DFT results

We ran r2SCAN on Zr6PdIn [Pm-3] and found that its G is 41.8 GPa, its modulus of elasticity is 111 GPa, its Poisson ratio is 0.33, its theoretical density is 7.46 g/cc, its K is 108 GPa and its universal anisotropy index (5G_V/GR + KV/KR − 6) is 0.60.
We ran r2SCAN on Cu4 Ge2 Mg3 [P6̄2m, #189] and found that its G is 33.8 GPa, its modulus of elasticity is 90.3 GPa, its Poisson ratio is 0.33, its theoretical density is 5.64 g/cc, its K is 90.8 GPa and its universal anisotropy index (5G_V/GR + KV/KR − 6) is 0.13.
When Ir1 Rh1 Ti1 [P6₃/mmc, #194] is calculated with r2SCAN, the G is 96.3 GPa, the modulus of elasticity is 257 GPa, the Poisson ratio is 0.34, the theoretical density is 13.3 g/cc, the K is 261 GPa and the universal anisotropy index (5G_V/GR + KV/KR − 6) is 0.53.
When Fe1 Mo2 Pt1 [P4/mmm, #123] is calculated with r2SCAN, the G is 123 GPa, the modulus of elasticity is 315 GPa, the Poisson ratio is 0.28, the theoretical density is 12.9 g/cc, the K is 240 GPa and the universal anisotropy index (5G_V/GR + KV/KR − 6) is 1.2.